Al(C2H5)Cl(a) → AlCl(a) + C2H5(a), Al3Sc(111), Al/Sc termination / r2SCAN+rVV10//rev-vdW-DF2 (remark: this method puts whole depositions too far uphill) / reaction energy (each species adsorbed separately) 0.20 eV
formation of [Co(C2H6O7P2)(H2O)4]⁺ from [Co(H2O)6]³⁺ and C2H6O7P2²⁻ in aqueous solution with release of 2 H2O, ligand, in any protonation state: 1-hydroxyethane-1,1-diphosphonate / r2SCAN-D4/SMD//B3LYP-D4 with 12 explicit outer waters (remark: the same calculation in ωB97M-V/SMD missed its lab check; the method's mean absolute error on like measurements is 1.9 log units) / log10 of the binding constant at 25 °C 8.5
gaseous Sc(OH)3 / PBE0-D3(BJ) / dipole moment 0.00 D / HOMO energy -8.27 eV / calculated HOMO-LUMO gap 6.87 eV / zero-point energy 98.0 kJ/mol / standard entropy at 298 K 341 J/(mol K) / harmonic wavenumber of the strongest infrared band 732 cm-1
OH-terminated α-cristobalite SiO2(101) bearing 4.9 single Si–OH groups per square nanometer, O atom (in Cl2HOZr; bonded to H and Zr; donating an H bond to O) of the adsorbed product of the step O-ZrCl3* + H2O → O-ZrCl2(OH)* + HCl (earlier: ZrCl4 binds at O-H and loses Cl as HCl), adsorbed at a surface density of 0.61 × 10¹⁴ per cm² / PBEsol ΔSCF on r2SCAN+rVV10 geometries (remark: not checked against measurements; the product may have lower forms) / core-level O 1s binding-energy shift (relative to O bonded to 2 H in gaseous H2O) -2.96 eV